DFT results

- ordered Hg0.2Cd0.8Te in I-4, tetragonal: PET-OMat-S (machine-learned potential) lowest ω_opt(Γ) (< 0 if imaginary) 30.54 cm^-1